Simulation summary

formula & space group & case & theory & lowest optical phonon at the zone centre (negative if imaginary) [cm⁻¹] \\
\hline
TiPt$_{4}$Al & Cmmm, orthorhombic & (001) in-plane biaxial strain of +3% & PET-MAD-S 1.6 (machine-learned potential) & 49.67 \\
HfSeTe & P3m1 & - & r2SCAN+D3(BJ) & 91.30 \\
SrLiAs & P$\bar{6}$m2, hexagonal & - & PET-OMat-S (machine-learned potential) & 83.47 \\
Cd2Al2Se5 & P-3m1 & on the lattice of Mg2Al2Se5 & rVV10 & 29.88 \\